rev-vdW-DF2 run on Si(001)-(2×1):H surface (termination intact outside the sites involved), band of the Sn-Si stretch of SiH2 bonded to Cl and Sn (one mode per cell) at the reacting site after the step SiH2Cl2(g) → SiH2Cl* + Cl* (at the two atoms of one dimer (bare Si and bare Sn)), simulation cell of 2.4 nm² (remark: the product may have lower forms) finished: harmonic wavenumber = 288 cm⁻¹